[r²SCAN+rVV10] SiH2I2 adsorbed on the bare a-InGaZnO4 surface (a = amorphous), coverage 0.86 per nm², reacted: split into SiH2I (on O) and I (on Zn), 1 I-Si bond opened (remark: not checked against measurements; one small patch, and a learned potential made the glass; other products may be lower): adsorption energy with surface reaction, referenced to the gas-phase molecule (exothermic negative) = -3.31 eV
[transition-state theory on r²SCAN+rVV10] clean (110) surface of tungsten, reaction SiH3(NSi2H6) → SiH2(NSi2H6)* + H* at a full inhibitor layer of (dimethylamino)trimethylsilane (bound by SiMe3(NMe2) → SiC5H14N* + ½ H2; 2.0 per nm²), less one molecule per cell,, 1.48 nm² supercell, gas pressure 10 Pa (remark: not checked against measurements; with estimated vibrations): log10 of the frequency factor for reaction of the adsorbed molecule in s⁻¹ at 250 °C = 13.1, log10 of the forward rate constant from the adsorbed state (s⁻¹) at 250 °C = 12.5
[DFT-r2SCAN] amorphous In-Ga oxide (In:Ga = 1:2), In atom (neighbours O at 2.08, 2.17, 2.18, 2.25, 2.27 and 2.36 Å; nearest metal Ga at 3.17 Å), defect-free, quenched sample 1 (remark: not checked against measurements; a learned potential made the glass): initial-state In 1s core-level shift (CLS) from the mean In binding energy in the defect-free film = 0.33 eV
[HSE06 + transition-state theory with a kT/h prefactor] V_O defect in the interface region of a-ZrO2 on a-SiO2, 2.0 Å into the amorphous ZrO2 from interface 1, total charge +1, reaction: H in the O vacancy → the vacancy + H on a nearby anion (remark: one path at one site in one model; not checked against measurements): log10 k_f (k_f in s⁻¹, ZPE-corrected) at 125 °C = -21.4, log10 k_f (k_f in s⁻¹, ZPE-corrected) at 400 °C = -7.1
[transition-state theory on r²SCAN+rVV10] (2×2)-O/Ru(0001) with 1/4 ML of O at hcp sites, reaction Hf(NMe2)4 → Hf(NMe2)3* + NMe2* (Hf(NMe2)4 = tetrakis(dimethylamido)hafnium), 1.01 nm² supercell, gas pressure 10 Pa (remark: this method missed its lab check on sticking probabilities; crowded by its periodic images; the product can fall back, so it assumes a further step that takes 1 s; the saddle may be that of another motion): log₁₀ of the net reaction rate per surface site (s⁻¹) at 150 °C, side reactions ignored = -1.6, log₁₀ of the net reaction rate per surface site (s⁻¹) at 250 °C, side reactions ignored = -1.1, log₁₀ of the net reaction rate per surface site (s⁻¹) at 350 °C, side reactions ignored = -0.7, log₁₀ of the net reaction rate per surface site (s⁻¹) at 450 °C, side reactions ignored = -0.5
[harmonic transition-state theory on r²SCAN+rVV10//rev-vdW-DF2] the reaction Al(C2H5)(Cp)* → Al(C2H5)* + (Cp)* on Al/Ir-terminated IrAl(110) (remark: the same calculation in rev-vdW-DF2 missed its lab check on barriers; the barrier may be too low, as DFT didn't follow the whole path): lg(k_fwd/s⁻¹) at 200 °C = -1.5, lg(k_fwd/s⁻¹) at 300 °C = 1.1, lg(k_fwd/s⁻¹) at 400 °C = 3.0, common logarithm of the rate constant of the back reaction in s⁻¹ per site, at 300 °C and unit coverages = 2.8
[ωB97M-V//ωB97X-D3(BJ)] the gas-phase dissociation Si(OtBu)3⁺ → Si(OtBu)2⁺ + OtBu (remark: not checked against measurements): dissociation energy at 0 K = 5.54 eV
[ωB97M-V//ωB97X-D3(BJ)] gas-phase dissociative ionization e⁻ + Zr(OiPr)4 → Zr(OiPr)3 + OiPr⁺ (rearranged) + 2 e⁻ (remark: not checked against measurements): thermochemical threshold E_th(0 K) = 10.51 eV